Calculated properties

In the lab, SbSeI (Pnma) shows a formation enthalpy of -22.3 kcal/mol (vapour pressure measurement). At the rev-vdW-DF2 level, SbSeI (R-3m) shows a formation energy of -0.30 eV per atom.

Measurements on Th7Ru3 (P63mc) find a formation enthalpy of -505.4 kJ/mol (hexagonal, 298 K). According to LDA, Th7Ru3 (P63mc) has a formation energy of -0.36 eV per atom.

At the r2SCAN+D4 level, SOCl3 (P1) shows a formation energy of -0.55 eV per atom.

At the PBEsol level, CsPaF₆ (R3̄, No. 148) shows a formation energy of -3.61 eV per atom.

At the r2SCAN level, LiAl3O2N2 (P-3m1) shows a formation energy of -2.15 eV per atom.

According to r2SCAN, SnF₃ (Pm3̄m, No. 221) (no spin) has a formation energy of -2.43 eV per atom.

At the r2SCAN level, Fe₄Co₂SiAs (R3̄m, No. 166) shows a formation energy of -0.17 eV per atom.

According to PBE, Li₄NiWO₆ (C2, No. 5) has a formation energy of -1.93 eV per atom.

At the r2SCAN level, LuNiAs (P6₃/mmc, No. 194) shows a formation energy of -1.10 eV per atom.

At the r2SCAN level, ZnMn₂(BO₃)₂ (P2₁2₁2, No. 18) shows a formation energy of -2.17 eV per atom.

At the r2SCAN+rVV10 level, Mn3Cd3As2Te3 (Imm2) shows a formation energy of -0.41 eV per atom.

According to r2SCAN+rVV10, PbAu₂SeS (P4₁, No. 76) has a formation energy of -0.26 eV per atom.

At the PBE level, Gd₅Mo₂O₁₂ (C2/m, No. 12) shows a formation energy of -3.01 eV per atom.

According to r2SCAN+D4, Lu₂SbS₃I₃ (P2₁/m, No. 11) has a formation energy of -1.43 eV per atom.

According to r2SCAN+U, Sr₅La₂Mn₂O₁₀ (R3̄m, No. 166) has a formation energy of -2.97 eV per atom.

According to PBE, CrPSe₃ (Fdd2, No. 43) has a formation energy of -0.31 eV per atom.

In experiments on NiTe2 (P-3m1), the formation enthalpy is -21 kcal/mol (298 K). According to r2SCAN, NiTe₂ (R3̄m, No. 166) has a formation energy of -0.20 eV per atom.

At the r2SCAN+rVV10 level, Pb₃(PF₆)F₅ (P1, No. 1) shows a formation energy of -2.73 eV per atom.

According to r2SCAN+rVV10, MgNb₂N (P6₃/mmc, No. 194) has a formation energy of -0.59 eV per atom.

At the PBE level, SrRu₂GaGe (Fdd2, No. 43) shows a formation energy of -0.32 eV per atom.

At the r2SCAN+U level, CaMnTeO₆ (P312, No. 149) shows a formation energy of -2.05 eV per atom.

According to r2SCAN+rVV10, CaMnSi (P4/nmm, No. 129) has a formation energy of -0.53 eV per atom.

At the r2SCANh level, Ba₂SiSe₄ (P2₁/m, No. 11) shows a formation energy of -1.75 eV per atom.

According to vdW-DF3-opt2, MgTeO3 (R-3) has a formation energy of -1.89 eV per atom.

At the r2SCAN+rVV10 level, CoO(OH) (P21/c) shows a formation energy of -1.29 eV per atom.

At the r2SCAN+rVV10 level, VMoNF₅ (Pc, No. 7) shows a formation energy of -2.51 eV per atom.

At the r2SCAN level, LiAl₂SiBr₁₁ (P1, No. 1) shows a formation energy of -1.21 eV per atom.

At the PBE level, Rh2SF (P-6m2) shows a formation energy of -0.54 eV per atom.

At the r2SCAN level, MgIrB (P6₂22, No. 180) shows a formation energy of -0.50 eV per atom.

According to r2SCAN+rVV10, K₂LuTe₂Cl (P6₃/mmc, No. 194) has a formation energy of -1.80 eV per atom.

At the BEEF-vdW level, Eu2IBrF2 (P4mm) shows a formation energy of -2.95 eV per atom.

At the HSE06 level, NaHgF₄ (I4̄m2, No. 119) shows a formation energy of -1.62 eV per atom.